DFT results

| Crystal | Space group | Functional | Mean atomic volume [Å3/atom] |
|---|---|---|---|
| Cu2CdSiTeS3 | Cm | r2SCAN+rVV10 | 20.8 |
| La4Pt3Ag | Pmm2, no. 25 | r2SCAN meta-GGA | 26.1 |